First-principles data

Q: What does r²SCAN+U give for LiCdMnCl6 (P4_2nm, no. 102)?
A: The formation enthalpy is -1.4 eV atom⁻¹.

Q: What does r²SCAN give for Ba3Sr4(BO3)3F5 (P6_3mc, no. 186)?
A: The formation enthalpy is -3.4 eV atom⁻¹.

Q: What does r²SCAN give for CuSbAsO6 (C2/c, no. 15)?
A: The formation enthalpy is -1.2 eV atom⁻¹.

Q: What does r²SCAN give for Ca2Ti2SnO8 (C2/m, no. 12)?
A: The formation enthalpy is -3.0 eV atom⁻¹.

Q: What does r²SCAN+rVV10 give for Cd2ZnAsI3 (Pm, no. 6)?
A: The formation enthalpy is -0.5 eV atom⁻¹.

Task: estimate the r²SCAN result for La2PdIn2 (C2/m, no. 12).
Answer: formation enthalpy -0.7 eV atom⁻¹

Task: estimate the r²SCAN result for ZrMnAs (P-62m).
Answer: formation enthalpy -0.9 eV atom⁻¹

Task: estimate the r²SCAN+rVV10 result for HgPu2Br6 (C2/m, no. 12).
Answer: formation enthalpy -1.6 eV atom⁻¹

Task: estimate the r²SCAN+U+rVV10 result for NH4V(HPO3)2 (Cmc2_1, no. 36).
Answer: formation enthalpy -1.5 eV atom⁻¹

Q: What does r²SCAN give for Ti6CoIr5 (Cmmm, no. 65)?
A: The formation enthalpy is -0.9 eV atom⁻¹.

Task: estimate the r²SCAN+rVV10 result for Cu2MgSbSe4 (I-42m, no. 121).
Answer: formation enthalpy -0.4 eV atom⁻¹

Q: What does r²SCAN give for FeNiPt2 (I4/mmm, no. 139)?
A: The formation enthalpy is -0.3 eV atom⁻¹.